Task: estimate the SevenNet-l3i5 (machine-learned potential) result for TaRu2P2 (P-3m1).
Answer: E_f -0.70 eV atom⁻¹

Task: estimate the DFT (PBEsol) result for FePt2Ni (P4/mmm).
Answer: volume per atom 13.1 Å^3/atom

Q: What does PBEsol+DMFT give for TiCoPtAl (F-43m) (+1.2% uniaxial strain along [001])?
A: The largest persistent d-electron local moment in the paramagnet is 1.121 μB and the largest instantaneous d-electron local moment is 1.611 μB.

Q: What does HSE06 hybrid DFT give for Ta4Pt5Pd (P4/mmm) (+4.5% [100] uniaxial strain, lateral dimensions fixed)?
A: The density of states N(E) averaged over approximately EF ± 0.2 eV is 0.561 states/eV per atom and the longitudinal stress in uniaxial tension (+) or compression (−) is 15.73 GPa.

Q: What does SevenNet-l3i5 (machine-learned potential) give for MoRu3Si2 (P4/mmm)?
A: The E_f is -0.42 eV atom⁻¹.

Task: estimate the HSE06 hybrid DFT result for IrAsTe (Pca21) (-0.75% uniaxial strain parallel to [010]).
Answer: theoretical minimum direct band gap 1.915 eV, median optical excitation energy 4.628 eV, E_strained − E_unstrained 1.107 meV/atom and longitudinal stress in uniaxial tension (+) or compression (−) -2.378 GPa

Q: What does r2SCAN meta-GGA give for HgBiAsSe (R3m)?
A: The ρ_calc is 7.096 g cm⁻³, the mean nearest-neighbour (NN) spacing is 2.702 Å, the a-axis lattice constant is 4.253 Å, the lattice parameter c is 25.25 Å and the ⟨dNN⟩ (Bi site, 4-fold coordination) is 2.955 Å.

Q: What does HSE06 hybrid DFT give for V2Bi5O12 (C2/m) (spins antiparallel between neighbouring (110) planes)?
A: The max. atomic spin moment ms is 0.982 μB.